First-principles data

CeMnSbO (space group P4/nmm)
functional: DFT-r2SCAN
average volume per atom: 21.1 Å3/atom